compound	symmetry	case	functional	V/N [Å^3/atom]
In4GaAs3Sb2	R3m	at 1.5 gigapascals	DFT (r2SCAN)	29.2
Sn3Te2Se	P-3m1	-	hybrid DFT (HSE06)	30.4
yttrium indium oxide Y3InO	Pm-3m	-	BEEF-vdW	22.1
Cd3Zn2Se2S2Te	Imm2	-	optPBE-vdW	27.0
LaRu2SiP	I4mm	-	PET-OMat-S (machine-learned potential)	17.5
Ti4GaB2S	P-6m2	-	AM05	13.6
Hf2CuAl	Amm2	-	DFT (PBEsol)	17.6
barium molybdenum oxide Ba2MoO4	I4/mmm	-	hybrid DFT (HSE06)	15.3